Simulation summary

r²SCAN predicts that an In atom (bonded to 6 O; 3.86 Å from the defect) at an O vacancy (charge 0; the missing O was bonded to 3 In and 1 Zn; nearest metals Zn at 1.6 Å, In at 2.0 Å, In at 2.0 Å, In at 2.9 Å and In at 3.1 Å) in amorphous oxide of In and Zn in the atomic ratio 1:1 (remark: such values missed their lab check, which had only other elements; a learned potential made the glass) has a C_Q(¹¹⁵In) of 230 MHz and a quadrupolar asymmetry parameter η$_{Q}$ of 0.24.
PBEsol on HSE06 geometries predicts that interstitial H (charge +1; 1.0 Å into the amorphous InGaZnO4 from the interface; nearest its centre are H at 0.0 Å, O at 1.0 Å and O at 2.0 Å) in a stack of amorphous HfO2 on amorphous InGaZnO4 (remark: atoms' shifts narrowly missed their lab check; one small model of the interface) has a change in O 1s binding energy on introducing the defect (initial-state model, single atom, lower in value of 2 kinds of site 3.6 Å from the defect centre) of 0.16 eV, a defect-induced initial-state O 1s binding-energy shift for one atom 3.6 Å from the defect center (higher-valued of 2 site types at that distance) of 0.41 eV and a defect-induced O 1s BE shift in the initial-state approximation (one atom, 3.8 Å from the defect center) of 0.15 eV.
GGA-PBEsol predicts that Au migration by the vacancy mechanism in theta-TaN [P-6m2] (path: the lowest for long-range travel within one plane, on Ta's site, paired with a vacancy of Ta) (remark: a rival form or path lies close; not checked against measurements) has an E$_{m}$(ΔV/V$_{0}$ = -1.5%, hydrostatic strain) of 2.968 eV, an E$_{m}$(ΔV/V$_{0}$ = +1.5%, hydrostatic strain) of 2.898 eV, a migration energy at -2% biaxial strain in the (001) plane of 3.123 eV, a migration energy at +2% biaxial strain in the (001) plane of 2.711 eV, a minimum hopping barrier among orientations at ε = -1% under uniaxial stress σ ∥ [100] of 2.843 eV and a minimum hopping barrier among orientations at ε = +1% under uniaxial stress σ ∥ [100] of 2.833 eV.
PBE0-D3(BJ)/SMD//B3LYP-D4 predicts that Ge–O bond scission in Ge(OH)-OGeOH, a molecular model of GeO, via acidic hydrolysis with H$_{3}$O⁺ in water (1 M etchant, 3 more waters treated explicitly, associative channel) (remark: this method missed its lab check; in ωB97M-V/SMD it lies below a neighboring minimum, so is no barrier from that side) has a ΔG‡ for Ge-O bond formation via TS3 measured from the separated reactants at 25 °C of 19.5 kJ mol⁻¹ and a ΔG(TS4) vs. separated reactants (Ge–O cleavage, 25 °C) of 14.5 kJ mol⁻¹.
r²SCAN gives an In atom (with a share of the trapped electrons; neighbours O at 2.16, 2.20, 2.28 and 2.30 Å; nearest metal Zn at 2.80 Å; 1.94 Å from the defect) at an O vacancy (charge 0; the missing O was bonded to 2 In and 2 Zn; nearest metals Zn at 1.5 Å, In at 1.9 Å, In at 2.0 Å, Zn at 2.9 Å and Zn at 3.5 Å) in amorphous In-Ga-Zn oxide (In:Ga:Zn = 5:1:3) (remark: a learned potential made the glass; the structure isn't a minimum in HSE06) a defect-induced increase in the s-electron population of the atom's sphere of 0.11.
LAK on r2SCAN geometries predicts that a Zn atom (bonded to 4 O; 3.03 Å from the defect) at an O vacancy holding one H (charge -1; as H on metal; the missing O was bonded to 2 In and 2 Zn; nearest metals Zn at 1.8 Å, In at 1.9 Å, In at 1.9 Å, Zn at 2.5 Å and Zn at 3.1 Å) in a-InGaZnO (In:Ga:Zn = 5:1:6) (remark: such values missed their lab check; a learned potential made the glass; the structure isn't a minimum in HSE06; metals trap two of the electrons, and in HSE06 such forms are almost never as stable as charge +1) has a ⁶⁷Zn quadrupole coupling C_Q (eQV_zz/h) of -20.7 MHz.
ωB97M-V//r2SCAN+rVV10 predicts that the ligand transfer F* + SiCl4 → Cl* + SiFCl3, which hands Cl to a top Mg atom (originally bonded to 5 F) on MgF2(110) (1.58 nm² cell) (remark: r2SCAN+rVV10 missed its lab check on barriers) has an intrinsic activation energy (relative to the adsorbed reactant) of 0.68 eV, a relative energy of the transition state, with the separated reactants as zero of -0.04 eV and a reverse barrier from the adsorbed products of 0.38 eV.
r2SCAN on HSE06 geometries gives the P-vacancy pair (P$_{\mathrm{Si}}$–Va$_{\mathrm{Si}}$) in 3C-silicon carbide (3C polytype, charge -1, spin 1, about Cs symmetry, nucleus: C with 3 Si at 1.82 to 1.83 Å, 3.32 Å from the atom with the most spin) (remark: in a test radical the isotropic part was over 25% off the all-electron value) a ¹³C Fermi contact term a of 79.6 MHz and a b(¹³C) (where A∥ = a + 2b) of 23.0 MHz.
r2SCAN ΔSCF on r2SCAN+rVV10 geometries gives a C atom (bonded to 3 H and N; C-N 1.45 Å; one of 3 alike) of intact adsorbed Hf(NEtMe)4 on non-crystalline SiO$_{2}$ carrying 4.1 fluorine atoms per nm² of surface (θ = 0.69 nm⁻²) (remark: its lab check passed, but had no case like this; one small patch, and a learned potential made the glass; the surface is metastable, as it has a lower form) a C 1s core ionization energy (relative to the vacuum level of the surface with no adsorbate, calibrated using one experimental peak) of 291.31 eV.
RPBE gives Ni$_{3}$Sn$_{4}$ [#12] (Ni3Sn4-type structure, axes b < c < a, β = 105°, in shear on (010) along [001], other stresses relaxed) a true (Cauchy) shear stress when sheared by 21% of 6.53 GPa, a true (Cauchy) shear stress when sheared by 22.8% of 6.43 GPa and a true (Cauchy) shear stress when sheared by 24.5% of 6.14 GPa.
ωB97X-D3(BJ) gives the reactant complex of the gas-phase ligand exchange Ti(N(CH3)2)4 + Al(CH3)2Cl → Ti(N(CH3)2)3Cl + Al(N(CH3)2)(CH3)2 (S = 0) a ΔS with respect to the free reactants at 298 K and 1 bar of -230.2 J/(mol K) and a q$_{Hirshfeld}$ (first reactant fragment) of 0.32 e.
HSE06 on r2SCAN geometries predicts that an O atom (bonded to 3 In and 1 Zn; 3.82 Å from the defect) at interstitial H (charge -1; as H on metal; nearest metals In at 1.9 Å, In at 1.9 Å, In at 3.2 Å, In at 3.2 Å and In at 3.5 Å) in amorphous oxide of In and Zn in the atomic ratio 5:1 (remark: such values missed their lab check; a learned potential made the glass; usually not the lowest form at this charge; includes a lasting rearrangement of the glass) has a NQCC C_Q for ¹⁷O of -2.29 MHz.
RPBE on r2SCAN geometries gives substitutional Re (Re$_{\mathrm{W}}$) in tungsten [#223] (lowest-energy inequivalent site) (remark: not checked against measurements) a Re defect formation energy (reference: elemental bulk Re) of -0.24 eV.
RPBE//r2SCAN+rVV10 predicts that the reaction Ge-H* + SiH(NMe2)3 → Ge-SiH(NMe2)2* + HNMe2 (ligand exchange on a hydrogen-ended surface) on Ge(100)-(2×1):H, one H per surface dimer atom (1.28 nm² slab cell) (remark: not checked against measurements; includes a rearrangement after desorption) has an energy cost of desorbing the gaseous product from the surface of -0.69 eV.
r2SCAN+rVV10 predicts that a Cl atom (bonded to Ti of the surface) of reacted SiMeCl3 (split into CH3Cl2Si (on Si and Ti) and Cl (on Ti)) on clean (001)-oriented C54 TiSi$_{2}$ surface (θ = 0.64 nm⁻²) (remark: the thin slab distorts; the surface is metastable, as it has a lower form; other products may be lower) has a d(Cl–Ti_surf) of 2.30 Å and a perpendicular height above the outermost heavy atom of the adsorbate-free substrate of 2.4 Å.
HSE06 ΔSCF on r2SCAN+rVV10 geometries gives a Cl atom (in Cl3Hf; bonded to Hf, and to In of the surface; one of 2 alike) of reacted HfCl4 (split into Cl3Hf (on In and O) and Cl (on In)) on In$_{2}$O$_{3}$(111) (bixbyite, clean surface) (θ = 0.56 nm⁻²) (remark: not checked against measurements; other products may be lower) a Cl 2p3/2 BE shift (reference: Cl attached to Hf in HfCl$_{4}$ vapor) of -2.34 eV.